{"formula": "Mn2Y3Ge7", "sg": "Cmmm, orthorhombic", "xc": "r2SCAN meta-GGA", "magnetic moment per atom [Bohr magnetons per atom]": 0.00}
{"formula": "IrFe2", "sg": "Cmcm, orthorhombic", "xc": "r2SCAN meta-GGA", "resistivity × MFP, worst axis [×10⁻¹⁶ Ω m²]": 13.3, "spin polarization of the current [%]": 56}
{"formula": "YHoCs2Se4", "sg": "P2/m, monoclinic", "xc": "r²SCAN+rVV10", "mean atomic volume [Å³/atom]": 31.7}
{"formula": "ZrY2Se5", "sg": "Pnma, orthorhombic", "xc": "r2SCAN meta-GGA", "b-axis electron effective mass [m_0]": 0.50, "effective mass of electrons along the crystallographic c axis [m_0]": 1.1, "conduction-band effective mass along a [m_0]": 1.8}